Computed values

According to HSE06+rVV10 on r²SCAN+rVV10 geometries, lone silver atom on a free-standing one-layer 1H-WSe2 membrane with a top-side Se vacancy dimer (remark: the same calculation in r2SCAN+rVV10 missed its lab check) has an E_sheet + E_free atom − E_sheet+atom at the most stable site of 2.51 eV, a transition-state energy relative to the isolated atom, for passage through the sheet of 2.08 eV, an energy of the most strongly bound site measured from the adatom state on the pristine sheet of -1.91 eV and a transition-state energy of through-layer migration, adatom on the pristine layer as reference of 2.69 eV. At the r²SCAN with semicore states level, a Ga atom (bonded to 4 O at 1.82 to 1.94 Å) in amorphous InGaZnO4 (cooled at 3 K/ps) (defect-free, quenched sample 1) (remark: such values missed their lab check; a learned potential made the glass) shows a C_Q(⁷¹Ga) of 21.2 MHz. At the PBEsol ΔSCF on HSE06 geometries level, a Ga atom (bonded to 1 N at 1.89 Å and 4 O at 1.91 to 2.15 Å; bonded to the added N; 1.0 Å into the amorphous InGaZnO4 from the interface) at an O vacancy with added N (charge -1; 0.1 Å into the amorphous InGaZnO4 from the interface) in a stack of bilayer of a-Al2O3 on top of a-InGaZnO4 (remark: atoms' shifts narrowly missed their lab check; one small model of the interface; includes a wider rearrangement of the stack) shows a core-level shift (CLS) of Ga 2p from its mean binding energy inside the pristine (defect-free) amorphous InGaZnO4 of -0.29 eV, a Ga 2p ΔBE (initial-state part, ref. mean BE inside a-InGaZnO4 without the defect) of -0.22 eV and a Ga 2p final-state shift, referenced to the mean peak position in the interior of the pristine amorphous InGaZnO4 of -0.07 eV. At the r2SCAN level, AuAl2 (space group Fm-3m) (CaF2-type, under uniaxial tensile stress along [110]) shows a lowest phonon frequency at 15% tensile strain (small-supercell wavevectors, translational modes excluded, negative if imaginary) of 1.36 THz. At the B3LYP-D4/C-PCM level, the transition state in the aqueous cleavage of the Ga-O bond of Ga(OH)2(H2O)-OSi(OH)3 (a cluster model of a silicate of Ga) by acid hydrolysis with H3O⁺ (3 further explicit waters, etchant at 1 mol/L, hydrolysis; at this point: Ga-O breaks) shows a length of the Ga–O bond to the leaving group of 2.650 Å and an absolute value of the imaginary frequency of 55 cm-1. At the DD-RSH-CAM level, a boron substitutional on hafnium in HfZrO4 (space group P-1) (ordered alloy) (remark: this method missed its lab check on levels) shows a PL band width W(300 K) for electron capture by the 0 state of 0.79 eV. At the DD-PBE0 level, an interstitial O2 molecule in amorphous In-Ga-Zn oxide (In:Ga:Zn = 5:1:6) (at a site beside a void where it rests at charge 0 as a triplet O2 molecule, with O bonded to In at 2.64 Å, and O bonded to Zn at 2.29 Å, Zn at 2.38 Å, Fermi level at the conduction band minimum, against O2 gas) (remark: a learned potential made the glass; not checked against measurements, and a related check on crystals missed; without dispersion; one site in one model) shows a formation energy at charge 0 of 1.40 eV. At the scalar-relativistic ωB97M-V level, an isolated pair of neutral N and Ru atoms (lowest electronic state found, relative to the separate atoms) (remark: not checked against measurements) shows an interatomic potential at 0.45 Å of 846.7 eV, an interatomic potential at 0.5 Å of 628.6 eV, an interatomic potential at 0.6 Å of 351.8 eV, an interatomic potential at 0.7 Å of 191.4 eV, an interatomic potential at 0.8 Å of 102.3 eV and an interatomic potential at 0.9 Å of 53.67 eV.